Task: estimate the PBEsol result for the (010) surface of triclinic Cu3Nb2O8 (P-1) (t_film = 9.6 Å) (remark: not the ground state; doubtful).
Answer: ionization potential 3.41 eV